First-principles data

[r²SCAN ΔSCF on r²SCAN+rVV10 geometries] dehydrated amorphous SiO2 with strained, exposed Si sites and 1.4 free OH/nm², F atom (bonded to C; one of 3 alike) of intact adsorbed CF3COOH, coverage 0.69 per nm² (remark: not checked against measurements; one small patch, and a learned potential made the glass; the surface is metastable, as it has a lower form; at best metastable, as a reacted form is lower): ΔBE(F 1s) vs. F bonded to C in CF3COOH(g) = 0.75 eV, F 1s CLS in the initial-state approximation, relative to F bonded to C in isolated CF3COOH molecules = 1.37 eV, screening term in ΔEB(F 1s) relative to C-bound F in CF3COOH(g) = -0.62 eV
[r²SCAN ΔSCF on r²SCAN+rVV10 geometries] amorphous Al2O3 surface at a coverage of 7.2 OH per nm², F atom (in a molecule with no bond to the surface; bonded to C; one of 3 alike) of intact adsorbed CF3COOH, coverage 0.90 per nm² (remark: not checked against measurements; one small patch, and a learned potential made the glass; the surface is metastable, as it has a lower form; at best metastable, as a reacted form is lower): ΔBE(F 1s) vs. F bonded to C in CF3COOH(g) = -0.99 eV, F 1s CLS in the initial-state approximation, relative to F bonded to C in isolated CF3COOH molecules = 0.07 eV, screening term in ΔEB(F 1s) relative to C-bound F in CF3COOH(g) = -1.06 eV
[r²SCAN ΔSCF on r²SCAN+rVV10 geometries] bare (-111) surface of monoclinic HfO2, F atom (bonded to C; one of 3 alike) of intact adsorbed CF4, coverage 0.76 per nm² (remark: not checked against measurements): ΔBE(F 1s) vs. F bonded to C in CF4(g) = -0.18 eV, F 1s CLS in the initial-state approximation, relative to F bonded to C in isolated CF4 molecules = 0.85 eV, screening term in ΔEB(F 1s) relative to C-bound F in CF4(g) = -1.03 eV
[r²SCAN ΔSCF on r²SCAN+rVV10 geometries] Si(100)-(2×1), with one Cl on each dimer atom, F atom (bonded to Si of the surface; 2.0 Å below the adsorbate-free surface's top heavy atom) of reacted XeF2 (split into Xe (with no bond to the surface) and 2 × F (on Si)), coverage 0.85 per nm² (remark: not checked against measurements; other products may be lower): ΔBE(F 1s) vs. F bonded to Xe in XeF2(g) = -0.26 eV, F 1s CLS in the initial-state approximation, relative to F bonded to Xe in isolated XeF2 molecules = 1.24 eV, screening term in ΔEB(F 1s) relative to Xe-bound F in XeF2(g) = -1.50 eV